PBEsol run on CdZnSe2 [P-4m2], neutral Zn-on-Cd antisite, 32-atom cell finished: mean radial displacement of the defect's first coordination shell (positive outward) = -0.147 Å, maximum host-atom displacement = 0.147 Å
PBE+D3(BJ) run on InSb3Se6 [Cm], neutral Se vacancy (site 5 of 6), 30-atom cell finished: mean radial displacement of the defect's first coordination shell (positive outward) = -0.152 Å, maximum host-atom displacement = 0.160 Å
PBE run on HfSnO4 [Cmmm], neutral O vacancy (next to 1 Hf and 2 Sn), under +1.6% of biaxial strain in the (100) plane ({110} on the underlying tetragonal axes), 24-atom cell finished: mean radial displacement of the defect's first coordination shell (positive outward) = -0.012 Å, maximum host-atom displacement = 0.164 Å
LDA run on In2Lu3N5 [C2/m], neutral vacant nitrogen site (site 3 of 3), 30-atom cell finished: mean radial displacement of the defect's first coordination shell (positive outward) = -0.006 Å, maximum host-atom displacement = 0.127 Å
PBE run on MoNbCN [P3m1], neutral molybdenum on the niobium site, 36-atom cell finished: mean radial displacement of the defect's first coordination shell (positive outward) = -0.033 Å, maximum host-atom displacement = 0.035 Å
PBE+D3(BJ) run on MoWS2Te2 [P-6m2], neutral vacant tellurium site, 24-atom cell finished: mean radial displacement of the defect's first coordination shell (positive outward) = -0.092 Å, maximum host-atom displacement = 0.127 Å
LDA run on SnSi5C6 [P3m1], neutral vacant tin site, 48-atom cell finished: mean radial displacement of the defect's first coordination shell (positive outward) = -0.047 Å, maximum host-atom displacement = 0.162 Å
PBE run on In4PN3 [P-43m], neutral vacant nitrogen site, 32-atom cell finished: mean radial displacement of the defect's first coordination shell (positive outward) = 0.057 Å, maximum host-atom displacement = 0.320 Å
r2SCAN run on Zn2CdS3 [P3m1], neutral vacant cadmium site, 24-atom cell finished: mean radial displacement of the defect's first coordination shell (positive outward) = -0.163 Å, maximum host-atom displacement = 0.207 Å
PBE+D3(BJ) run on TiSSe [P-3m1], neutral Se vacancy, 24-atom cell finished: mean radial displacement of the defect's first coordination shell (positive outward) = 0.091 Å, maximum host-atom displacement = 0.092 Å
PBEsol run on PdPtFe6 [P4/mmm], neutral platinum on the palladium site, 32-atom cell finished: mean radial displacement of the defect's first coordination shell (positive outward) = 0.001 Å, maximum host-atom displacement = 0.010 Å
PBE run on Zn3SSe2 [P3m1], neutral vacant selenium site (site 2 of 2), 24-atom cell finished: mean radial displacement of the defect's first coordination shell (positive outward) = -0.118 Å, maximum host-atom displacement = 1.037 Å
PBEsol run on TiZrC2 [R-3m], neutral vacant titanium site, 28-atom cell finished: mean radial displacement of the defect's first coordination shell (positive outward) = 0.108 Å, maximum host-atom displacement = 0.115 Å
PBEsol run on GaInO3 [R-3], neutral indium on the gallium site, 40-atom cell finished: mean radial displacement of the defect's first coordination shell (positive outward) = 0.120 Å, maximum host-atom displacement = 0.157 Å
PBE+D3(BJ) run on Ga3InSe2S2 [P3m1], neutral sulfur on the selenium site (site 2 of 2), 32-atom cell finished: mean radial displacement of the defect's first coordination shell (positive outward) = -0.033 Å, maximum host-atom displacement = 0.033 Å
PBEsol run on tetragonal rutile VO2, neutral vacant oxygen site, 24-atom cell finished: mean radial displacement of the defect's first coordination shell (positive outward) = 0.329 Å, maximum host-atom displacement = 0.388 Å
PBE run on ZrHfCN [Pmn2_1], neutral zirconium on the hafnium site, 32-atom cell finished: mean radial displacement of the defect's first coordination shell (positive outward) = 0.013 Å, maximum host-atom displacement = 0.016 Å
PBEsol run on ZnMgO2 [P3m1], neutral vacant zinc site, 36-atom cell finished: mean radial displacement of the defect's first coordination shell (positive outward) = 0.238 Å, maximum host-atom displacement = 0.320 Å
PBEsol run on Zn2GeSiN4 [Pc], neutral vacant silicon site, 32-atom cell finished: mean radial displacement of the defect's first coordination shell (positive outward) = 0.219 Å, maximum host-atom displacement = 0.279 Å
PBEsol run on 6H-SiC, neutral vacant carbon site (site 2 of 3), 48-atom cell finished: mean radial displacement of the defect's first coordination shell (positive outward) = 0.006 Å, maximum host-atom displacement = 0.096 Å
PBE run on diamond (C), neutral lattice vacancy, 32-atom cell finished: mean radial displacement of the defect's first coordination shell (positive outward) = 0.119 Å, maximum host-atom displacement = 0.119 Å
PBEsol run on Cd10SSe9 [P1], neutral vacant selenium site (site 6 of 9), 40-atom cell finished: mean radial displacement of the defect's first coordination shell (positive outward) = -0.275 Å, maximum host-atom displacement = 0.801 Å
PBE run on ZnMg5O6 [C2/m], neutral vacant oxygen site (next to 5 Mg and 1 Zn), 24-atom cell finished: mean radial displacement of the defect's first coordination shell (positive outward) = -0.020 Å, maximum host-atom displacement = 0.519 Å
PBEsol run on GeSi3 [P3m1], neutral vacant silicon site (site 9 of 9), 36-atom cell finished: mean radial displacement of the defect's first coordination shell (positive outward) = -0.574 Å, maximum host-atom displacement = 1.981 Å
PBEsol run on Hf3Si3N8 [R3], neutral vacant silicon site, 28-atom cell finished: mean radial displacement of the defect's first coordination shell (positive outward) = 0.347 Å, maximum host-atom displacement = 0.702 Å
PBE+D3(BJ) run on NbHf3S8 [P2/m], neutral vacant hafnium site (site 1 of 3), 24-atom cell finished: mean radial displacement of the defect's first coordination shell (positive outward) = 0.002 Å, maximum host-atom displacement = 0.214 Å
PBEsol run on YFe4Al8 [I4/mmm], neutral Fe-on-Al antisite (14-fold site), 26-atom cell finished: mean radial displacement of the defect's first coordination shell (positive outward) = -0.031 Å, maximum host-atom displacement = 0.060 Å
PBE run on Al4TaTi [Amm2], neutral vacant aluminum site (site 2 of 4), 36-atom cell finished: mean radial displacement of the defect's first coordination shell (positive outward) = -0.036 Å, maximum host-atom displacement = 0.110 Å
PBEsol run on Pb4S2SeTe [P-1], neutral vacant tellurium site, 32-atom cell finished: mean radial displacement of the defect's first coordination shell (positive outward) = -0.130 Å, maximum host-atom displacement = 0.184 Å
r2SCAN run on CoNi [R-3m], neutral Co vacancy, 32-atom cell finished: mean radial displacement of the defect's first coordination shell (positive outward) = -0.031 Å, maximum host-atom displacement = 0.036 Å
PBEsol run on HfPtSi [Pnma], neutral Pt vacancy, 24-atom cell finished: mean radial displacement of the defect's first coordination shell (positive outward) = -0.044 Å, maximum host-atom displacement = 0.136 Å
PBE run on TaW2Mo2N5 [P3m1], neutral W vacancy (site 1 of 2), 40-atom cell finished: mean radial displacement of the defect's first coordination shell (positive outward) = 0.037 Å, maximum host-atom displacement = 0.154 Å